With r2SCAN+rVV10, we obtain for a neutral N interstitial in Mg2Ni3Si [R-3m] (24-atom cell) an electronic DOS in a window of about ±0.4 eV centered on the Fermi energy of 0.431 states/eV per atom.
Calculations on NbTe2 [P63/mmc] with r2SCAN+D3(BJ) yield an electronic DOS in a window of about ±0.4 eV centered on the Fermi energy of 0.637 states/eV per atom.
With r²SCAN, we obtain for Mo_i (q = 0) in MoNb2Ta2P5 [#187] (30-atom simulation cell) an electronic DOS in a window of about ±0.4 eV centered on the Fermi energy of 0.393 states/eV per atom.
Calculations on O_C in rhombohedral nickel carbide (1/8 substitution) with LDA yield an electronic DOS in a window of about ±0.4 eV centered on the Fermi energy of 0.678 states/eV per atom.
Calculations on Pb substituting for Ga in Ca2GaAl [Cmcm] (1 in 8) with GGA-PBEsol yield an electronic DOS in a window of about ±0.4 eV centered on the Fermi energy of 0.624 states/eV per atom.
With r²SCAN, we obtain for Ni7Fe2Y2La [#5] an electronic DOS in a window of about ±0.4 eV centered on the Fermi energy of 0.719 states/eV per atom, a spin polarization P close to the Fermi level of -40.05 %, a max. atomic spin moment ms of 2.838 μ_B and a mixing enthalpy with respect to R-3m LaY2Ni9 and R-3m LaY2Fe9 of -3.184 meV per atom.
Calculations on Ta2BP [#194] with HSE03 yield an electronic DOS in a window of about ±0.4 eV centered on the Fermi energy of 0.185 states/eV per atom.
With r²SCAN, we obtain for Co9Se8 [#139] an electronic DOS in a window of about ±0.4 eV centered on the Fermi energy of 0.535 states/eV per atom.
Calculations on a neutral Se-on-Pt antisite (next to 3 Se and 3 Te) in PtSeTe [P-3m1] (36-atom cell) with LDA yield an electronic DOS in a window of about ±0.4 eV centered on the Fermi energy of 0.353 states/eV per atom.
With HSE, we obtain for Ta_Ge (site 2 of 2) in hexagonal iron germanide [#191] (1/18 substitution) an electronic DOS in a window of about ±0.4 eV centered on the Fermi energy of 0.329 states/eV per atom, a spin polarization P close to the Fermi level of -2.85 %, a total spin moment per cell of 43.73 μ_B and a max. atomic spin moment ms of 2.675 μ_B.
Calculations on TaMo8 [I4/mmm] with r²SCAN yield an electronic DOS in a window of about ±0.4 eV centered on the Fermi energy of 0.538 states/eV per atom.
Calculations on V_Mo (q = 0) (site 1 of 3) in Mo3TiSe5Te3 [#1] (24-atom simulation cell) with r2SCAN+rVV10 yield an electronic DOS in a window of about ±0.4 eV centered on the Fermi energy of 0.633 states/eV per atom.
With SCAN+rVV10, we obtain for VFe2S4 [Pm] an electronic DOS in a window of about ±0.4 eV centered on the Fermi energy of 0.582 states/eV per atom.
Calculations on N_i (q = 0) in Ni9PtMn2 [#65] (24-atom simulation cell) with r²SCAN yield an electronic DOS in a window of about ±0.4 eV centered on the Fermi energy of 0.837 states/eV per atom, a spin polarization P close to the Fermi level of -49.23 %, a total spin moment per cell of 25.71 μ_B and a max. atomic spin moment ms of 3.595 μ_B.
With HSE03, we obtain for a neutral Se vacancy in MoCu3Se4 [P-43m] (32-atom cell) (remark: doubtful: the average over energy may be far from the value at the Fermi level itself, and can even change the other way) an electronic DOS in a window of about ±0.4 eV centered on the Fermi energy of 0.486 states/eV per atom.
With r2SCAN-L, we obtain for S substituting for Te (site 1 of 2) in SnTe2 [P63mc] (1 in 16) an electronic DOS in a window of about ±0.4 eV centered on the Fermi energy of 0.457 states/eV per atom.